Within PET-OMAD-S (machine-learned potential), CdZnO2 (cadmium zinc oxide) (P-4m2) is found to have a bulk modulus of 122 GPa.
Within MACE-MPA-0 (machine-learned potential), CaGeS2 (Pm) is found to have a bulk modulus of 45 GPa.
Within DFT (PBEsol), B20 NiSi (P213) (remark: doubtful: the average over energy may be far from the value at the Fermi level itself, and can even change the other way) is found to have a density of states within about 0.2 eV of the Fermi level of 0.333 states/eV per atom.
ZnSc2ZrN4 (I-4) was studied in DFT (PBEsol), where its elastic Debye temperature equals 435.1 K.
LiCo2GaO4 (lithium cobalt gallium oxide) (I-42m) was studied in hybrid DFT (HSE06), where its formation energy equals -1.82 eV/atom.
Zr3AgZn2 (P4/mmm) (+1.6% biaxial strain in the (001) plane) was studied in DFT (r2SCAN), where its strain normal to the (001) plane equals -2.355 %.
BeZn2CdTe4 (beryllium zinc cadmium telluride) (P-42m) (in the BeMgZn2Te4 lattice) was studied in DFT (LDA), where its calculated band gap equals 1.38 eV.
Within HSE03, the Mo-Zn compound Mo2Zn (P-3m1) is found to have a calculated band gap of 0.00 eV.
Within SevenNet-0 (machine-learned potential), SrPtNi (Imma) is found to have a shear modulus (Hill average) of 31.66 GPa, a Young's modulus (Hill average) of 85.75 GPa, a Poisson's ratio (Hill average) of 0.354, a longitudinal speed of sound in a polycrystal of 3.735 km/s, a transverse speed of sound in a polycrystal of 1.774 km/s and an elastic Debye temperature of 223.5 K.
Mg7Sn (Fm-3m) was studied in hybrid DFT (HSE06) (remark: doubtful: the k-mesh, or the interpolation on it, may be too coarse), where its density of states within about 0.2 eV of the Fermi level equals 0.304 states/eV per atom.
Within MACE-MPA-0 (machine-learned potential), Be2Ge2BiSb3 (C2) is found to have a formation energy of 0.12 eV/atom.
Rb3VSe4 (I-43m) was studied in rVV10, where its formation energy equals -1.04 eV/atom.